{"formula": "CH2CH2I adsorbed on Rh(111) already carrying 9.9 F adatoms per square nanometre", "case": "1.01 nm² cell", "xc": "rev-vdW-DF2", "remark": "this method missed its lab check on clean surfaces", "formation energy (gas-phase references: CH4, HI, H2) [eV]": 0.39}
{"formula": "Ir(MeCp) adsorbed on Ir(111) precovered with 3.7 N per nm²", "case": "1.61 nm² cell", "xc": "RPBE//rev-vdW-DF2", "remark": "the same calculation in rev-vdW-DF2 missed its lab check on clean surfaces", "E_form (ref. Ir(s), CH4(g), H2(g)) [eV]": 6.81}